First-principles data

compound; symmetry; system; functional; result
orthorhombic MgPd₄In; Cmmm; -; DFT-r2SCAN; "CIELAB lightness 80; CIELAB a* 3; CIE b* 8; CIE 1976 a,b chroma 8"
monoclinic Na₂Cd(SO₄)₂·2H₂O; P2₁/c; -; DFT-r2SCAN; "electron density-of-states effective mass 0.58 m₀; effective density of states at the conduction band edge at room temperature 1.1e+19 cm⁻³; energy distance from the lowest conduction band to the next 0.54 eV; effective hole mass 3.7 m₀; m_dh* 3.5 m₀; effective density of states for holes at room temperature 1.6e+20 cm⁻³"
orthorhombic MgCu₅Ga₇; Imm2; -; DFT-r2SCAN; DOS(E_F) 0.25 per eV per atom
orthorhombic La₂Mg₄RuIr; Amm2; 99Ru Mössbauer spectrum; DFT-r2SCAN; "Ru Mössbauer shift δ (w.r.t. Ru metal) -0.22 mm/s; Ru Mössbauer quadrupole coupling constant e²qQ 0.91 mm/s; EFG tensor eigenvalue V_zz for Ru 11.8 ×10²¹ V/m²; (V_xx − V_yy)/V_zz at the Ru site 0.31"
KTi6S8; P-3; -; DFT-r2SCAN; "ε″ (interband, 3 eV) 4.6; ε″ (interband, 5 eV) 6.7"
rhombohedral Zr₃Pd₂Al₇; R-3m; -; DFT-r2SCAN; "absorption cross section per unit volume of a small sphere in water from 400 to 700 nm 12 μm²/μm³; absorption cross section per unit volume of a small sphere in water from 700 to 1350 nm 4.3 μm²/μm³"
orthorhombic Cs₂CdZnP₂; Ibam; -; r2SCAN+rVV10; "3p-projected electron count per P site in the occupied bands 4.7; P 3p-band center vs. VBM (occupied states) -2.00 eV"
orthorhombic Y₆InAl₅; Immm; -; DFT-r2SCAN; worst-axis resistivity scaling figure of merit ρ_0 × λ 26.7 ×10⁻¹⁶ Ω m²